DFT results

## Na₂Li₂HfO₄ in C2/m
PET-OMat-S (machine-learned potential) results
softest optical mode frequency at q = 0 (negative if unstable): 130.3 cm^-1
lattice thermal conductivity at 300 K, averaged over x, y and z: 7.887 W m-1 K-1
Tr(κ_L)/3 at 300 K with zero isotopic mass variance: 7.926 W m-1 K-1

## SnGeO₄ in I4̄m2, (001)-plane biaxial strain: +2%
DFT (PBEsol) results
remark: doubtful: two programs disagree under PBEsol
in-plane (⊥ c) lattice thermal conductivity at 300 K: 6.503 W m-1 K-1

## CsBC in P6₃/mmc
r2SCAN meta-GGA results
50th-percentile optical transition energy: 2.634 eV

## SbGaSO6 in P312
r2SCAN meta-GGA results
enthalpy of formation: -1.20 eV atom⁻¹

## Cu₂InGaS₄ in I4̄, under +5.4% shear between [001] and [110]
PET-OMat-S (machine-learned potential) results
softest optical mode frequency at q = 0 (negative if unstable): 69.93 cm^-1

## Ta₃Nb in Cmcm
PET-OMAD-S (machine-learned potential) results
Hill shear modulus: 23.00 GPa
Hill Young's modulus E_H: 65.99 GPa
polycrystalline Poisson's ratio ν (Hill average): 0.435
polycrystalline longitudinal sound velocity: 3.646 km s⁻¹
polycrystalline shear wave velocity: 1.240 km s⁻¹
Debye temperature from elastic constants: 161.3 K
lab value: Nb0.25Ta0.75 (alloy, Im-3m): Debye temperature = 260 K

## Al₄P₃As in P4̄m2, under uniaxial strain of -1.6% in the [100] direction
PET-OMat-S (machine-learned potential) results
strain energy: 2.151 meV/atom
σ (uniaxial, tension positive): -1.998 GPa

## Mg3Zn3S2Se4 in Cm
r2SCAN meta-GGA results
remark: without LO-TO splitting
highest Γ-point phonon frequency: 349 cm^-1

## Ga₅P₂As₃ in C2
DFT (PBEsol) results
remark: without LO-TO splitting
highest Γ-point phonon frequency: 362 cm^-1

## strontium thioaluminate in I422, (110) biaxial strain, ε_∥ = +1.6%, ε_⊥ = 0
DFT (PBEsol) results
strain energy: 3.949 meV/atom
average in-plane stress (σ_xx + σ_yy)/2 (tensile > 0): 1.675 GPa

## Ir₄GeSi in P4/mmm, keeping the Ni₄GeSi lattice
MS-PBEl results
average DOS within approximately ±0.2 eV of the Fermi level: 0.601 states/eV per atom

## Ag₂Cu₂TiTe₄ in I4̄2m
r2SCAN meta-GGA results
average volume per atom: 26.6 Å³ per atom